{"compound": "beta-FeB", "system": "FM", "method": "r2SCAN", "net spin moment [μ_B/atom]": 0.98, "experimental value": "FeB (Pnma): saturation moment per atom = 0.56 μB (extrapolated to 0 K)"}
{"compound": "Sr2TiRuO6", "space_group": "P4/mmm", "system": "-0.75% biaxial strain in the (001) plane", "method": "PBEsol", "remark": "doubtful", "net spin moment [μ_B/atom]": 0.05}
{"compound": "Pb₂ZrRuO₆", "space_group": "Pmm2", "method": "PBE", "net spin moment [μ_B/atom]": 0.19}
{"compound": "Pb2FeNbO6", "space_group": "P4/mmm", "method": "PBEsol", "net spin moment [μ_B/atom]": 0.33}